WC run on Be2PbS3 in #164 finished: density of states N(E) averaged over approximately E_F ± 0.2 eV = 0.119 states/eV per atom
rVV10 run on ZrVB4 in #191, using the TaVB4 cell parameters finished: density of states N(E) averaged over approximately E_F ± 0.2 eV = 0.300 states/eV per atom
DFT (PBEsol) run on TiMoSi in Ima2 finished: density of states N(E) averaged over approximately E_F ± 0.2 eV = 0.696 states/eV per atom, shear modulus (VRH average) = 112.2 GPa, polycrystalline Young's modulus (Hill) = 283.7 GPa, free-carrier plasma energy averaged over all directions = 2.320 eV, mean ρ_0 × λ over crystal directions = 25.64 10⁻¹⁶ Ω m², ν_VRH = 0.265
mTASK run on SnGe4Pb in P3m1 finished: density of states N(E) averaged over approximately E_F ± 0.2 eV = 0.051 states/eV per atom
OFR2 run on Sr2Au2GeSi in #99, using the Sr2Rh2GeSi cell parameters finished: density of states N(E) averaged over approximately E_F ± 0.2 eV = 0.442 states/eV per atom
optB88-vdW run on SbO2At in Cmcm, +2% biaxial strain in the (001) plane (remark: doubtful: it relaxed to a cell whose proportions differ from the given one's by over 8%) finished: density of states N(E) averaged over approximately E_F ± 0.2 eV = 0.637 states/eV per atom, energy difference ΔE with respect to the unstrained lattice = 5.183 meV/atom, mean in-plane stress σ_∥ (positive = tensile) = 1.698 GPa
vdW-DF-C09 run on La2Rh in #166 finished: density of states N(E) averaged over approximately E_F ± 0.2 eV = 0.993 states/eV per atom, average band velocity magnitude at E_F = 4.043 10⁵ m/s
MS-B86bl run on NbWTiC3 in #38 finished: density of states N(E) averaged over approximately E_F ± 0.2 eV = 0.631 states/eV per atom
rev-vdW-DF2 run on IrO2 in P42/mnm finished: density of states N(E) averaged over approximately E_F ± 0.2 eV = 0.490 states/eV per atom
DFT (r2SCAN) run on Zr2AuAg in #65 finished: density of states N(E) averaged over approximately E_F ± 0.2 eV = 1.009 states/eV per atom, average band velocity magnitude at E_F = 5.098 10⁵ m/s, free-carrier plasma energy averaged over all directions = 6.603 eV, mean ρ_0 × λ over crystal directions = 6.702 10⁻¹⁶ Ω m²
DFT-LDA run on TaNbInC in P-3m1 finished: density of states N(E) averaged over approximately E_F ± 0.2 eV = 0.418 states/eV per atom
hybrid DFT (HSE06) run on Zr4Sn2CN in #164 finished: density of states N(E) averaged over approximately E_F ± 0.2 eV = 0.308 states/eV per atom, shear modulus (VRH average) = 86.63 GPa, polycrystalline Young's modulus (Hill) = 217.1 GPa, C11 = 250.8 GPa, C12 = 91.86 GPa, C13 = 92.75 GPa
DFT (r2SCAN) run on RhPt2Sn2 in #164, using the RhPt2Ga2 cell parameters finished: density of states N(E) averaged over approximately E_F ± 0.2 eV = 0.572 states/eV per atom
AM05 run on MgZnGe in #216 finished: density of states N(E) averaged over approximately E_F ± 0.2 eV = 0.184 states/eV per atom, average band velocity magnitude at E_F = 8.535 10⁵ m/s
DFT (PBEsol) run on SrSnZnSb2 in #36 finished: density of states N(E) averaged over approximately E_F ± 0.2 eV = 0.196 states/eV per atom
rev-vdW-DF2 run on Ti5Te in #12 finished: density of states N(E) averaged over approximately E_F ± 0.2 eV = 1.216 states/eV per atom